CaIrSn3 (space group I4mm), (100) surface, 7.1 Å film | LDA (remark: doubtful: the cells may differ in a second way, such as a distortion that only some of them made, so their differences needn't come from the stated change) | mean density of states in a window of roughly ±0.2 eV centred on E_F 0.527 states/eV per atom
(100)-oriented Y2Ge5 surface (space group Pmmn), 9.7 Å film | vdW-DF3-opt1 | mean density of states in a window of roughly ±0.2 eV centred on E_F 0.482 states/eV per atom
SrMg2Ag4, (100)-cut slab, about 11 Å thick (on the ordered crystal's own axes), with Au for the outermost Ag | LDA (remark: doubtful) | mean density of states in a window of roughly ±0.2 eV centred on E_F 0.440 states/eV per atom
Nb2MoTe6 (space group C2/m), free-standing 2D crystal, 2 layers | rev-vdW-DF2 | mean density of states in a window of roughly ±0.2 eV centred on E_F 0.402 states/eV per atom
(001)-oriented hafnium dodecaboride surface (space group Fm-3m), 11.0 Å film | r2SCAN+rVV10 | mean density of states in a window of roughly ±0.2 eV centred on E_F 0.144 states/eV per atom
(001)-oriented Pd6Au5Al surface (space group Immm), 12.4 Å film | HSE06 | mean density of states in a window of roughly ±0.2 eV centred on E_F 0.227 states/eV per atom
WIrCo2, (010)-cut slab, about 9 Å thick ({10-10} on the underlying hexagonal axes), with Rh for the outermost Ir | r2SCAN | mean density of states in a window of roughly ±0.2 eV centred on E_F 0.607 states/eV per atom | spin polarization near E_F -2.03 % | highest spin magnetic moment among all atomic sites 1.292 Bohr magnetons
TaW3 (space group Immm) | HISS+SOC | mean density of states in a window of roughly ±0.2 eV centred on E_F 0.229 states/eV per atom | ⟨v_F⟩ 8.906 10⁵ m/s
(001)-oriented NiAl12 surface (space group Im-3), 7.5 Å film | r2SCAN (remark: doubtful) | mean density of states in a window of roughly ±0.2 eV centred on E_F 0.357 states/eV per atom
(010)-oriented NbRu4CuAl4 surface (space group Amm2), 4.2 Å film | r2SCAN | mean density of states in a window of roughly ±0.2 eV centred on E_F 0.619 states/eV per atom
TaFeTe2 (space group P3m1), free-standing 2D crystal, 1 layer | r2SCAN+rVV10 | mean density of states in a window of roughly ±0.2 eV centred on E_F 0.204 states/eV per atom | spin polarization near E_F -99.32 % | highest spin magnetic moment among all atomic sites 1.485 Bohr magnetons
(110)-oriented HfZr2NbN4 surface (space group P4/mmm), 9.0 Å film | r2SCAN | mean density of states in a window of roughly ±0.2 eV centred on E_F 0.307 states/eV per atom
TaRhNiZn (space group I-4m2), (100) surface, 7.7 Å film | r2SCAN+rVV10 | mean density of states in a window of roughly ±0.2 eV centred on E_F 0.586 states/eV per atom
(0001)-oriented CaMg3Cu3 surface (space group P6_3/m), 8.4 Å film | HSE06 (remark: doubtful) | mean density of states in a window of roughly ±0.2 eV centred on E_F 0.343 states/eV per atom
(110)-oriented Sc3Se2S2 surface (space group C2/m), 7.0 Å film | WC | mean density of states in a window of roughly ±0.2 eV centred on E_F 0.357 states/eV per atom
RuAl6Si2 (space group P-62m) | r2SCAN+SOC | mean density of states in a window of roughly ±0.2 eV centred on E_F 0.277 states/eV per atom